Calculations on the reactant complex for gas-phase oxidative addition of PH₃ to PtCl₂(CO) to give PtH(PH₂)Cl₂(CO) (singlet state) with ωB97X-D3(BJ) yield a P–H distance (bond broken in the reaction) of 1.40 angstrom, a P-H Mayer bond order (bond broken by the reaction) of 0.94, a d(Pt–P) for the bond formed by the reaction of 2.24 angstrom, a bond order (Mayer) of the Pt–P bond formed on going from reactants to products of 0.92, a d(Pt–H) for the bond formed by the reaction of 3.10 angstrom and a bond order (Mayer) of the Pt–H bond formed on going from reactants to products of 0.00.